DFT results

When Zr2N2Se in Immm, No. 71 is calculated with DFT (r2SCAN), the field gradient Vzz (Zr) is 9.96 ×10²¹ V/m², the field gradient's asymmetry (Zr) is 0.36, the quadrupole coupling size (Zr) is 42.4 MHz, the highest NQR line (Zr) is 12.4 MHz, the field gradient Vzz (N) is 0.52 ×10²¹ V/m² and the field gradient's asymmetry (N) is 0.52. When Sc2MgFeC in P4/mmm is calculated with DFT (r2SCAN), the field gradient Vzz (Sc) is -7.26 ×10²¹ V/m², the field gradient's asymmetry (Sc) is 0.39, the quadrupole coupling size (Sc) is 38.6 MHz, the highest NQR line (Sc) is 8.15 MHz, the field gradient Vzz (Mg) is -0.74 ×10²¹ V/m² and the field gradient's asymmetry (Mg) is 0.00. When YSc2Ag2 in Cmcm, No. 63 is calculated with DFT (r2SCAN), the field gradient Vzz (Y) is 3.24 ×10²¹ V/m² and the field gradient's asymmetry (Y) is 0.46. We ran r²SCAN+U+rVV10 on K2HgMnCl6 in P-1, No. 2 and found that its field gradient Vzz (K) is -1.13 ×10²¹ V/m², its field gradient's asymmetry (K) is 0.13, its quadrupole coupling size (K) is 1.65 MHz, its highest NQR line (K) is 0.825 MHz, its field gradient Vzz (Mn) is -0.38 ×10²¹ V/m² and its field gradient's asymmetry (Mn) is 0.24. We ran DFT (r2SCAN) on YMg2P2 in P-3m1 and found that its field gradient Vzz (P) is 0.12 ×10²¹ V/m² and its field gradient's asymmetry (P) is 0.00. When Np2Ti2O5S2 in I4/mmm, No. 139 is calculated with DFT (r2SCAN), the field gradient Vzz (Ti) is 2.50 ×10²¹ V/m², the field gradient's asymmetry (Ti) is 0.03, the quadrupole coupling size (Ti) is 14.9 MHz, the highest NQR line (Ti) is 3.20 MHz, the field gradient Vzz (S) is 0.93 ×10²¹ V/m² and the field gradient's asymmetry (S) is 0.08. When Sr6SbP2I3 in C2/m, No. 12 is calculated with r²SCAN+rVV10, the field gradient Vzz (Sb) is 5.03 ×10²¹ V/m², the field gradient's asymmetry (Sb) is 0.02, the quadrupole coupling size (Sb) is 66.0 MHz, the highest NQR line (Sb) is 19.8 MHz, the field gradient Vzz (P) is 1.56 ×10²¹ V/m² and the field gradient's asymmetry (P) is 0.02. We ran r²SCAN+rVV10 on C8H12O8Si in P-42_1c, No. 114 and found that its field gradient Vzz (Si) is 0.78 ×10²¹ V/m² and its field gradient's asymmetry (Si) is 0.00. When CdInBr3 in Pnma is calculated with r²SCAN+rVV10, the field gradient Vzz (Cd) is 2.22 ×10²¹ V/m², the field gradient's asymmetry (Cd) is 0.83, the field gradient Vzz (In) is -1.95 ×10²¹ V/m², the field gradient's asymmetry (In) is 0.42, the quadrupole coupling size (In) is 36.4 MHz and the highest NQR line (In) is 5.97 MHz. We ran r²SCAN+U on Ba2MnB6O12 in R-3, No. 148 and found that its field gradient Vzz (Ba) is 8.06 ×10²¹ V/m², its field gradient's asymmetry (Ba) is 0.00, its quadrupole coupling size (Ba) is 46.0 MHz, its highest NQR line (Ba) is 23.0 MHz, its field gradient Vzz (Mn) is -2.23 ×10²¹ V/m² and its field gradient's asymmetry (Mn) is 0.00. When Fe3ZnC in R-3m is calculated with DFT (r2SCAN), the field gradient Vzz (Fe) is -10.5 ×10²¹ V/m², the field gradient's asymmetry (Fe) is 0.30, the field gradient Vzz (Zn) is 0.97 ×10²¹ V/m², the field gradient's asymmetry (Zn) is 0.00, the quadrupole coupling size (Zn) is 2.85 MHz and the highest NQR line (Zn) is 0.856 MHz. When Sc3Ge2 in R-3, No. 148 is calculated with DFT (r2SCAN), the field gradient Vzz (Ge) is 5.74 ×10²¹ V/m², the field gradient's asymmetry (Ge) is 0.33, the quadrupole coupling size (Ge) is 27.2 MHz and the highest NQR line (Ge) is 4.49 MHz. When NaPd4As3 in Imm2 is calculated with DFT (r2SCAN), the field gradient Vzz (Na) is 0.32 ×10²¹ V/m², the field gradient's asymmetry (Na) is 0.49, the quadrupole coupling size (Na) is 0.805 MHz and the highest NQR line (Na) is 0.418 MHz. When Nb3Ru in P4/mmm, No. 123 is calculated with DFT (r2SCAN), the field gradient Vzz (Ru) is 8.23 ×10²¹ V/m², the field gradient's asymmetry (Ru) is 0.00, the quadrupole coupling size (Ru) is 91.5 MHz and the highest NQR line (Ru) is 27.5 MHz. We ran r²SCAN+U on InTiF4 in C2/c, No. 15 and found that its field gradient Vzz (In) is -5.40 ×10²¹ V/m², its field gradient's asymmetry (In) is 0.04, its quadrupole coupling size (In) is 101 MHz, its highest NQR line (In) is 16.8 MHz, its field gradient Vzz (Ti) is 5.48 ×10²¹ V/m² and its field gradient's asymmetry (Ti) is 0.12. When Ca3Ag3Au in R-3 is calculated with DFT (r2SCAN), the field gradient Vzz (Ca) is -1.03 ×10²¹ V/m², the field gradient's asymmetry (Ca) is 0.48, the quadrupole coupling size (Ca) is 1.02 MHz, the highest NQR line (Ca) is 0.213 MHz, the field gradient Vzz (Ag) is 7.36 ×10²¹ V/m² and the field gradient's asymmetry (Ag) is 0.33. We ran DFT (r2SCAN) on La2Pd4Pt2Si in I4/mmm, No. 139 and found that its field gradient Vzz (La) is 5.69 ×10²¹ V/m², its field gradient's asymmetry (La) is 0.00, its quadrupole coupling size (La) is 28.4 MHz, its highest NQR line (La) is 6.08 MHz, its field gradient Vzz (Pd) is -8.51 ×10²¹ V/m² and its field gradient's asymmetry (Pd) is 0.35. When CaLuNi2Al4 in Amm2 is calculated with DFT (r2SCAN), the field gradient Vzz (Ca) is -2.67 ×10²¹ V/m², the field gradient's asymmetry (Ca) is 0.73, the quadrupole coupling size (Ca) is 2.64 MHz, the highest NQR line (Ca) is 0.533 MHz, the field gradient Vzz (Lu) is -19.7 ×10²¹ V/m² and the field gradient's asymmetry (Lu) is 0.88. When Pt2GaSb in P-6m2, No. 187 is calculated with DFT (r2SCAN), the field gradient Vzz (Ga) is 4.44 ×10²¹ V/m², the field gradient's asymmetry (Ga) is 0.00, the quadrupole coupling size (Ga) is 18.4 MHz, the highest NQR line (Ga) is 9.18 MHz, the field gradient Vzz (Sb) is 3.11 ×10²¹ V/m² and the field gradient's asymmetry (Sb) is 0.00. When La2NiRh4Sb3 in P-4m2, No. 115 is calculated with DFT (r2SCAN), the field gradient Vzz (La) is 1.78 ×10²¹ V/m², the field gradient's asymmetry (La) is 0.12, the quadrupole coupling size (La) is 8.85 MHz, the highest NQR line (La) is 1.89 MHz, the field gradient Vzz (Ni) is 2.20 ×10²¹ V/m² and the field gradient's asymmetry (Ni) is 0.00. We ran DFT (r2SCAN) on Sr2AgZn3Sn4 in P-4m2, No. 115 and found that its field gradient Vzz (Sr) is 1.76 ×10²¹ V/m², its field gradient's asymmetry (Sr) is 0.62, its quadrupole coupling size (Sr) is 13.0 MHz, its highest NQR line (Sr) is 2.09 MHz, its field gradient Vzz (Ag) is -3.53 ×10²¹ V/m² and its field gradient's asymmetry (Ag) is 0.00. We ran r²SCAN+rVV10 on NaBaInTe3 in P2_1/m, No. 11 and found that its field gradient Vzz (Na) is 0.31 ×10²¹ V/m², its field gradient's asymmetry (Na) is 0.37, its quadrupole coupling size (Na) is 0.782 MHz, its highest NQR line (Na) is 0.400 MHz, its field gradient Vzz (Ba) is 4.81 ×10²¹ V/m² and its field gradient's asymmetry (Ba) is 0.32. We ran DFT (r2SCAN) on Zr3Ti3Ge2Si in P-62m, No. 189 and found that its field gradient Vzz (Si) is -1.58 ×10²¹ V/m² and its field gradient's asymmetry (Si) is 0.00. When RbNa2GaP2 in Ibam, No. 72 is calculated with r²SCAN+rVV10, the field gradient Vzz (Rb) is -9.68 ×10²¹ V/m², the field gradient's asymmetry (Rb) is 0.10, the quadrupole coupling size (Rb) is 31.2 MHz, the highest NQR line (Rb) is 15.6 MHz, the field gradient Vzz (Na) is -1.97 ×10²¹ V/m² and the field gradient's asymmetry (Na) is 0.13.